Calculated properties

* WTeO₆ [P2₁/c, No. 14], element: Te: a learned potential, harmonic, on a structure that the potential relaxed and DFT didn't lowest optical phonon at Γ (negative if imaginary) by a learned potential 65 cm⁻¹, highest phonon at Γ without the LO shift by a learned potential 1007 cm⁻¹, lowest phonon among the waves that double the cell (negative if imaginary) by a learned potential 53 cm⁻¹, most imaginary phonon (negative, or 0 if there is none) by a learned potential 0 cm⁻¹, top of the phonon spectrum by a learned potential 1014 cm⁻¹, mean phonon frequency by a learned potential 417 cm⁻¹
* LaNiCuGe₂ [I4̄m2, No. 119]: PET-MAD, harmonic (on a structure that the potential relaxed and DFT didn't) lowest optical phonon at Γ (negative if imaginary) by a learned potential 52 cm⁻¹, highest phonon at Γ without the LO shift by a learned potential 222 cm⁻¹, lowest phonon among the waves that double the cell (negative if imaginary) by a learned potential 42 cm⁻¹, most imaginary phonon (negative, or 0 if there is none) by a learned potential 0 cm⁻¹, top of the phonon spectrum by a learned potential 222 cm⁻¹, mean phonon frequency by a learned potential 141 cm⁻¹
* KBa₄B₃N₆ [Im3̄m, No. 229]: a learned potential, harmonic, on a structure that the potential relaxed and DFT didn't lowest optical phonon at Γ (negative if imaginary) by a learned potential 40 cm⁻¹, highest phonon at Γ without the LO shift by a learned potential 1655 cm⁻¹, lowest phonon among the waves that double the cell (negative if imaginary) by a learned potential -16 cm⁻¹, most imaginary phonon (negative, or 0 if there is none) by a learned potential -16 cm⁻¹, top of the phonon spectrum by a learned potential 1715 cm⁻¹
* β-potassium bismuth sulfide: a learned potential, harmonic, on a structure that the potential relaxed and DFT didn't lowest optical phonon at Γ (negative if imaginary) by a learned potential 43 cm⁻¹, highest phonon at Γ without the LO shift by a learned potential 256 cm⁻¹, lowest phonon among the waves that double the cell (negative if imaginary) by a learned potential 6 cm⁻¹, most imaginary phonon (negative, or 0 if there is none) by a learned potential -17 cm⁻¹, top of the phonon spectrum by a learned potential 267 cm⁻¹
* rhenium pentoxide [P6/mmm, No. 191]: a learned potential, harmonic, on a structure that the potential relaxed and DFT didn't lowest optical phonon at Γ (negative if imaginary) by a learned potential 36 cm⁻¹, highest phonon at Γ without the LO shift by a learned potential 777 cm⁻¹, lowest phonon among the waves that double the cell (negative if imaginary) by a learned potential -96 cm⁻¹, most imaginary phonon (negative, or 0 if there is none) by a learned potential -96 cm⁻¹, top of the phonon spectrum by a learned potential 834 cm⁻¹
* Hf₄ZrH₅ [I4̄m2, No. 119], element: H: a learned potential, harmonic, on a structure that the potential relaxed and DFT didn't lowest optical phonon at Γ (negative if imaginary) by a learned potential 63 cm⁻¹, highest phonon at Γ without the LO shift by a learned potential 1374 cm⁻¹, lowest phonon among the waves that double the cell (negative if imaginary) by a learned potential 34 cm⁻¹, most imaginary phonon (negative, or 0 if there is none) by a learned potential 0 cm⁻¹, top of the phonon spectrum by a learned potential 1389 cm⁻¹, mean phonon frequency by a learned potential 701 cm⁻¹
* AuBrCl₂ [C2/m, No. 12]: PET-MAD, harmonic (on a structure that the potential relaxed and DFT didn't) lowest optical phonon at Γ (negative if imaginary) by a learned potential 39 cm⁻¹, highest phonon at Γ without the LO shift by a learned potential 357 cm⁻¹, lowest phonon among the waves that double the cell (negative if imaginary) by a learned potential -15 cm⁻¹, most imaginary phonon (negative, or 0 if there is none) by a learned potential -15 cm⁻¹, top of the phonon spectrum by a learned potential 364 cm⁻¹
* NaCa₄B₃O₉ [C2, No. 5]: a learned potential, harmonic, on a structure that the potential relaxed and DFT didn't lowest optical phonon at Γ (negative if imaginary) by a learned potential -57 cm⁻¹, highest phonon at Γ without the LO shift by a learned potential 1319 cm⁻¹, lowest phonon among the waves that double the cell (negative if imaginary) by a learned potential -68 cm⁻¹, most imaginary phonon (negative, or 0 if there is none) by a learned potential -71 cm⁻¹, top of the phonon spectrum by a learned potential 1425 cm⁻¹
* Pd₅InP [P4/mmm, No. 123]: PET-MAD, harmonic (on a structure that the potential relaxed and DFT didn't) lowest optical phonon at Γ (negative if imaginary) by a learned potential 80 cm⁻¹, highest phonon at Γ without the LO shift by a learned potential 312 cm⁻¹, lowest phonon among the waves that double the cell (negative if imaginary) by a learned potential 43 cm⁻¹, most imaginary phonon (negative, or 0 if there is none) by a learned potential 0 cm⁻¹, top of the phonon spectrum by a learned potential 312 cm⁻¹, mean phonon frequency by a learned potential 156 cm⁻¹
* Ir₂AlGe₂ [P3̄m1, No. 164], element: Ge: a learned potential, harmonic, on a structure that the potential relaxed and DFT didn't lowest optical phonon at Γ (negative if imaginary) by a learned potential 108 cm⁻¹, highest phonon at Γ without the LO shift by a learned potential 338 cm⁻¹, lowest phonon among the waves that double the cell (negative if imaginary) by a learned potential 57 cm⁻¹, most imaginary phonon (negative, or 0 if there is none) by a learned potential 0 cm⁻¹, top of the phonon spectrum by a learned potential 357 cm⁻¹, mean phonon frequency by a learned potential 171 cm⁻¹
* K2Na3LiSb2 [P-4m2], element: Li: PET-MAD, harmonic (on a structure that the potential relaxed and DFT didn't) lowest optical phonon at Γ (negative if imaginary) by a learned potential 64 cm⁻¹, highest phonon at Γ without the LO shift by a learned potential 240 cm⁻¹, lowest phonon among the waves that double the cell (negative if imaginary) by a learned potential 33 cm⁻¹, most imaginary phonon (negative, or 0 if there is none) by a learned potential 0 cm⁻¹, top of the phonon spectrum by a learned potential 245 cm⁻¹, mean phonon frequency by a learned potential 128 cm⁻¹
* NaHg₂ScO₄ [C2/m, No. 12]: PET-MAD, harmonic (on a structure that the potential relaxed and DFT didn't) lowest optical phonon at Γ (negative if imaginary) by a learned potential 68 cm⁻¹, highest phonon at Γ without the LO shift by a learned potential 701 cm⁻¹, lowest phonon among the waves that double the cell (negative if imaginary) by a learned potential 29 cm⁻¹, most imaginary phonon (negative, or 0 if there is none) by a learned potential 0 cm⁻¹, top of the phonon spectrum by a learned potential 775 cm⁻¹, mean phonon frequency by a learned potential 286 cm⁻¹
* RbLiSiO₃ [Cc, No. 9]: a learned potential, harmonic, on a structure that the potential relaxed and DFT didn't lowest optical phonon at Γ (negative if imaginary) by a learned potential 56 cm⁻¹, highest phonon at Γ without the LO shift by a learned potential 1044 cm⁻¹, lowest phonon among the waves that double the cell (negative if imaginary) by a learned potential 49 cm⁻¹, most imaginary phonon (negative, or 0 if there is none) by a learned potential 0 cm⁻¹, top of the phonon spectrum by a learned potential 1126 cm⁻¹, mean phonon frequency by a learned potential 424 cm⁻¹
* BaCd₂Tl₂ [I4/mmm, No. 139], element: Ba: PET-MAD, harmonic (on a structure that the potential relaxed and DFT didn't) lowest optical phonon at Γ (negative if imaginary) by a learned potential 30 cm⁻¹, highest phonon at Γ without the LO shift by a learned potential 112 cm⁻¹, lowest phonon among the waves that double the cell (negative if imaginary) by a learned potential 26 cm⁻¹, most imaginary phonon (negative, or 0 if there is none) by a learned potential 0 cm⁻¹, top of the phonon spectrum by a learned potential 127 cm⁻¹, mean phonon frequency by a learned potential 74 cm⁻¹
* Rh2NbIn [Fm-3m]: a learned potential, harmonic, on a structure that the potential relaxed and DFT didn't lowest optical phonon at Γ (negative if imaginary) by a learned potential 78 cm⁻¹, highest phonon at Γ without the LO shift by a learned potential 188 cm⁻¹, lowest phonon among the waves that double the cell (negative if imaginary) by a learned potential 29 cm⁻¹, most imaginary phonon (negative, or 0 if there is none) by a learned potential -60 cm⁻¹, top of the phonon spectrum by a learned potential 207 cm⁻¹
* K₃CuSi₄ [Ama2, No. 40]: a learned potential, harmonic, on a structure that the potential relaxed and DFT didn't lowest optical phonon at Γ (negative if imaginary) by a learned potential 33 cm⁻¹, highest phonon at Γ without the LO shift by a learned potential 480 cm⁻¹, lowest phonon among the waves that double the cell (negative if imaginary) by a learned potential 14 cm⁻¹, most imaginary phonon (negative, or 0 if there is none) by a learned potential 0 cm⁻¹, top of the phonon spectrum by a learned potential 480 cm⁻¹, mean phonon frequency by a learned potential 177 cm⁻¹